complex formed between Zn(CH3)2 and NH2 prior to the gas-phase abstraction yielding Zn(CH2)(CH3) and NH3, doublet spin state by ωB97X-D3(BJ) -> entropy change from the isolated reactants at 298 K and 1 bar -96.0 J/(mol K), r(Zn–N) for the extra bond linking the two reactants 1.83 angstrom, Mayer bond order of the additional Zn–N bond between the two reactants 0.98, Σq_Hirshfeld (atoms of reactant 1) 0.30 e, net spin population (α − β) on the first reactant moiety 0.98